Computed values

Crystal & Symmetry & System & Method & Calculated Eg [eV] \\
\hline
Pd5Sn & C2/m & -1.5% biaxial strain parallel to (010) & DFT (PBEsol) & 0.00 \\
Na3In2GaO6 & P-31m & +2% uniaxial strain along [0001], other dimensions held & DFT-LDA & 2.01 \\